First-principles data

According to r2SCAN+rVV10, polar o-ZrO2 with 12.5% of the cations replaced by La and 3.12% of the O sites left vacant as compensation (clamped to the polar phase's (001) plane at +2% biaxial strain, in its own lowest orientation, one quasi-random Zr28La4O62 cell) (remark: the best-oriented polar phase is strongly distorted) has an ECN of La of 7.3, an average bond distance of La to its bonded neighbors of 2.447 Å, an ECN of Zr of 6.3, an average bond distance of Zr to its bonded neighbors of 2.146 Å, an ECN of O of 3.2 and an average bond distance of O to its bonded neighbors of 2.162 Å.